According to HSE06 on r2SCAN+rVV10 geometries, tetragonal P42/nmc ZrO2 with Ce substituting 6.25% of the cations (epitaxially strained to the (111) plane of the polar phase at +3% biaxial strain, in its own lowest-energy orientation, single Zr30Ce2O64 SQS) (remark: not checked against measurements; the tetragonal cell is distorted, and is tetragonal only on average) has a calculated energy band gap (counting any defect levels) of 3.96 eV. At the r2SCAN+rVV10 level, h-BN-like bulk Al0.75Sc0.25N (layers kept flat) with 18.8% of the cations replaced by Be and 6.25% of the N atoms removed for charge compensation (no applied stress, one SQS realization with cell contents Al27Sc12Be9N45) shows an effective CN of N of 4.1 and an average bond distance of N to its bonded neighbors of 1.929 Å. According to r2SCAN meta-GGA, a Zn atom (bonded to 4 O at 1.90 to 2.16 Å) (the lower in coupling of 2 such) in amorphous InGaZnO4 with a low mass density of 4.75 g cm⁻³ (quenched structure 1, no defects) (remark: such values missed their lab check; a learned potential made the glass) has a ⁶⁷Zn NQCC (C_Q) of 26.5 MHz and an EFG asymmetry parameter η of 0.62. At the ωB97X-D3(BJ) level, the gas-phase reaction between OsO4 and H2O yielding the addition product OsO3(OH)2 shows a Hirshfeld partial charge on the Os atom of the first reactant of 0.97 e, a second reactant's reacting H–O bond length of 0.96 Å and a Mayer's bond order for the reacting hydrogen-oxygen bond in the second-listed reactant of 1.00.